Calculated properties

- Sr<sub>2</sub>PdGe<sub>2</sub> (C2/m, no. 12), V<sub>Ge</sub><sup>×</sup> (3-fold site), periodic cell with 30 atoms: r2SCAN mean outward shift of the defect site's first shell of neighbours 0.185 Å, largest shift of a host atom 0.293 Å